Computed values

DFT (r2SCAN) predicts that GaAs (F-43m) with Sb on 1.56% of the As sites (3.4×10²⁰ cm⁻³) (periodic array of neutral dopants, at the undoped r2SCAN lattice) (remark: not checked against measurements) has a calculated bandgap shift caused solely by the dopants' lattice strain of -0.032 eV.
DFT (r2SCAN) gives gallium-doped diamond (Fd-3m, 1.56% of C sites substituted, 2.8×10²¹ cm⁻³) (periodic dopants in the neutral charge state, lattice vectors of the r2SCAN-relaxed undoped host) (remark: not checked against measurements) a calculated bandgap shift caused solely by the dopants' lattice strain of -0.070 eV.